Calculated properties

α-Ta<sub>5</sub>Si<sub>3</sub> by HSEsol => E<sub>form</sub> -0.77 eV per atom [observed: formation enthalpy = -76 kcal/mol (298 K)]
CaSi<sub>2</sub>B<sub>2</sub>O<sub>8</sub> (Pnma) by HSEsol => E<sub>form</sub> -2.97 eV per atom
AgVO<sub>8</sub>I<sub>2</sub> (Pccn) by PBE+U => E<sub>form</sub> -1.07 eV per atom
B2 CsI by r2SCAN0 => E<sub>form</sub> -1.85 eV per atom [observed: formation enthalpy = -1.77 eV/atom (298 K)]
Cs2SnP2Se6 (P21/c) by r2SCANh => E<sub>form</sub> -0.74 eV per atom
MoBr3 (Pmmn) by revPBE+D3 => E<sub>form</sub> -0.48 eV per atom [observed: MoBr3 (phase not stated): formation enthalpy = -283.7 kJ/mol (298.15 K, equilibrium measurements)]
half-Heusler ZrCoSb (F-43m) by r2SCAN0 => E<sub>form</sub> -0.63 eV per atom
Al<sub>4</sub>CaO<sub>7</sub> (C2/c) by DFT-PBE => E<sub>form</sub> -3.03 eV per atom [observed: formation enthalpy = -950.7 kcal/mol (298 K)]
AlBr3 (P21/c) by SCAN => E<sub>form</sub> -1.23 eV per atom [observed: formation enthalpy = -511 kJ/mol (298 K)]
In<sub>2</sub>Na<sub>2</sub>GeS<sub>6</sub> (Cc) by revPBE => E<sub>form</sub> -0.74 eV per atom
perite BiPbO<sub>2</sub>Cl by optB86b-vdW => E<sub>form</sub> -1.43 eV per atom
A15 V3Sn (Pm-3n) by revPBE => E<sub>form</sub> -0.05 eV per atom [observed: formation enthalpy = -66.9 kJ/mol (cubic, 298 K)]